Calculated properties

Mg4ScZn5(110) surface (space group No. 123), 6.9 Å thick film | PET-OMat-S (machine-learned potential) (remark: doubtful: the cells may differ in a second way, such as a distortion that only some of them made, so their differences needn't come from the stated change) | surface energy 0.74 J m⁻²
hcp Ni(11-20) surface (space group No. 194), 6.1 Å thick film | DFT-PBEsol | surface energy 2.67 J m⁻² [experiment: Ni (Fm-3m): mean surface energy = 2.28 J/m²]
CoFe2(10-10) surface (space group No. 164), 3.4 Å thick film | DFT-HSE06 (remark: doubtful: it includes the strain energy of another functional's geometry) | surface energy 2.59 J m⁻²
CoGePr(100) surface (space group No. 129), 6.1 Å thick film | DFT-PBEsol | surface energy 1.26 J m⁻²